Calculated properties

| crystal | space group | case | theory | remark | result |
|---|---|---|---|---|---|
| Ga<sub>2</sub>CaSi<sub>2</sub> | P-3m1 | - | DFT-HSE06 | - | DOS within ~0.2 eV of E<sub>F</sub> 0.112 states/eV per atom |
| TaZr<sub>3</sub>C | Pm-3m | - | LDA+SOC | - | DOS within ~0.2 eV of E<sub>F</sub> 0.911 states/eV per atom |
| CuAl | Cmcm | lattice fixed to that of SnCu | mBEEF | - | DOS within ~0.2 eV of E<sub>F</sub> 0.419 states/eV per atom; mean carrier speed at the Fermi energy 10.41 10⁵ m/s |
| Zn<sub>3</sub>LaSi | I4mm | - | HISS+SOC | - | DOS within ~0.2 eV of E<sub>F</sub> 0.172 states/eV per atom |
| MoNiAl2 | P4mm | - | DFT-HSE06 | - | DOS within ~0.2 eV of E<sub>F</sub> 0.398 states/eV per atom; mean carrier speed at the Fermi energy 4.813 10⁵ m/s |
| Hf4PdCu | P4/mmm | - | vdW-DF-cx | - | DOS within ~0.2 eV of E<sub>F</sub> 0.572 states/eV per atom |
| CuCdOS | P4/nmm | biaxially strained by +0.75% in the (100) plane | DFT-r2SCAN | - | DOS within ~0.2 eV of E<sub>F</sub> 0.242 states/eV per atom; ΔE vs. the undeformed cell 0.454 meV/atom; average of the two in-plane principal stresses (tension taken as positive) 0.735 GPa |
| Zr2NbC2N | P-3m1 | - | OFR2 | - | DOS within ~0.2 eV of E<sub>F</sub> 0.256 states/eV per atom |
| AlZn<sub>2</sub>LaGe | Imm2 | - | HSE12s+SOC | - | DOS within ~0.2 eV of E<sub>F</sub> 0.247 states/eV per atom |
| Bi<sub>4</sub>SnAl<sub>2</sub>Zn | I-42m | - | TASK | - | DOS within ~0.2 eV of E<sub>F</sub> 0.010 states/eV per atom |
| ordered In<sub>0.5</sub>Al<sub>0.5</sub> | Cmcm | - | DFT-r2SCAN | doubtful | DOS within ~0.2 eV of E<sub>F</sub> 0.374 states/eV per atom |
| V<sub>2</sub>WS<sub>5</sub>Te | Cm | lattice fixed to that of WMo<sub>2</sub>S<sub>5</sub>Te | rVV10 | - | DOS within ~0.2 eV of E<sub>F</sub> 0.543 states/eV per atom; spin polarization P close to the Fermi level 8.36 %; largest on-site spin moment 0.624 μB |
| TaPt | P4/nmm | -3% biaxial strain in the (100) plane | DFT-PBEsol | - | DOS within ~0.2 eV of E<sub>F</sub> 0.512 states/eV per atom; mean carrier speed at the Fermi energy 5.205 10⁵ m/s; ΔE vs. the undeformed cell 22.02 meV/atom; average of the two in-plane principal stresses (tension taken as positive) -7.028 GPa |
| Ga<sub>2</sub>Pt<sub>4</sub>YCa | P-6m2 | - | HSE12s | - | DOS within ~0.2 eV of E<sub>F</sub> 0.418 states/eV per atom |
| MoNb<sub>2</sub>TiN<sub>4</sub> | P3m1 | - | vdW-DF-cx | - | DOS within ~0.2 eV of E<sub>F</sub> 0.439 states/eV per atom |
| CaGe<sub>2</sub>Ir<sub>2</sub> | I4/mmm | - | r²SCAN-L | - | DOS within ~0.2 eV of E<sub>F</sub> 0.649 states/eV per atom |
| Ru<sub>3</sub>Ti | Pm-3m | lattice fixed to that of TiCo<sub>3</sub> | WC | - | DOS within ~0.2 eV of E<sub>F</sub> 0.786 states/eV per atom; mean carrier speed at the Fermi energy 6.060 10⁵ m/s |
| Pt<sub>2</sub>V | Cmcm | - | BLYP | - | DOS within ~0.2 eV of E<sub>F</sub> 0.922 states/eV per atom |
| CoTeI | Pmmn | 2 GPa | vdW-DF2 | - | DOS within ~0.2 eV of E<sub>F</sub> 0.621 states/eV per atom |
| PbSnGe<sub>3</sub>Si<sub>3</sub> | Pm | biaxially strained by +1% in the (001) plane | DFT-HSE06 | - | DOS within ~0.2 eV of E<sub>F</sub> 0.018 states/eV per atom; ΔE vs. the undeformed cell 2.321 meV/atom; average of the two in-plane principal stresses (tension taken as positive) 1.479 GPa |
| Zn<sub>2</sub>ZrY | Fm-3m | - | AM05 | - | DOS within ~0.2 eV of E<sub>F</sub> 1.085 states/eV per atom; mean carrier speed at the Fermi energy 2.349 10⁵ m/s |
| B2 AlRh | - | biaxially strained by +2% in the (111) plane | AM05+SOC | - | DOS within ~0.2 eV of E<sub>F</sub> 0.322 states/eV per atom; mean carrier speed at the Fermi energy 5.079 10⁵ m/s |
| AgIrTi<sub>4</sub> | P4/mmm | 8 GPa | vdW-DF3-opt2 | - | DOS within ~0.2 eV of E<sub>F</sub> 0.515 states/eV per atom |
| MoNbTi<sub>3</sub>Ge<sub>3</sub> | P4mm | - | DFT-HSE06 | - | DOS within ~0.2 eV of E<sub>F</sub> 0.327 states/eV per atom; spin polarization P close to the Fermi level 8.94 %; largest on-site spin moment 0.847 μB |
| Zn<sub>3</sub>Au | Pm-3m | - | DFT-PBEsol | - | DOS within ~0.2 eV of E<sub>F</sub> 0.242 states/eV per atom; mean carrier speed at the Fermi energy 13.32 10⁵ m/s; shear modulus (VRH average) 25.33 GPa; Young's modulus (Voigt–Reuss–Hill average) 70.94 GPa; second-order elastic constant C<sub>11</sub> 151.2 GPa; second-order elastic constant C<sub>12</sub> 102.3 GPa |
| Cd3Pt4Zn | I4/mmm | - | HSE12s | - | DOS within ~0.2 eV of E<sub>F</sub> 0.188 states/eV per atom |
| Ag<sub>2</sub>PdY<sub>3</sub> | P4/mmm | lattice fixed to that of Sc<sub>3</sub>PdAg<sub>2</sub> | TM | - | DOS within ~0.2 eV of E<sub>F</sub> 0.759 states/eV per atom |
| AuIrPdTi | I-4m2 | - | WC | - | DOS within ~0.2 eV of E<sub>F</sub> 0.474 states/eV per atom; mean carrier speed at the Fermi energy 4.362 10⁵ m/s |
| Sc<sub>2</sub>SiTe | R-3m | biaxially strained by +1% in the (10-10) plane | DFT-r2SCAN | - | DOS within ~0.2 eV of E<sub>F</sub> 0.156 states/eV per atom; mean carrier speed at the Fermi energy 5.535 10⁵ m/s; ΔE vs. the undeformed cell 1.875 meV/atom; average of the two in-plane principal stresses (tension taken as positive) 1.313 GPa |
| GaInNSb | R3m | - | HISS | doubtful: this method may have relaxed the cell to another structure than the given one | DOS within ~0.2 eV of E<sub>F</sub> 0.191 states/eV per atom |
| ZnCoLu | Imma | lattice fixed to that of ScCoZn | PBEsol+U | - | DOS within ~0.2 eV of E<sub>F</sub> 0.587 states/eV per atom |
| TiTa<sub>3</sub>C<sub>4</sub> | Pmmm | - | DFT-PBEsol | - | DOS within ~0.2 eV of E<sub>F</sub> 0.333 states/eV per atom |